DFT results

Crystal	Space group	Theory	Result
GdPd2Si2	Fmmm	BEEF-vdW	density of states within about 0.4 eV of the Fermi energy 0.594 states/eV per atom; spin polarization around the Fermi energy -18.54 %; maximum local spin moment 6.775 μ_B
B3P2N	Cmcm	evGW0@r²SCAN	theoretical bandgap 0.46 eV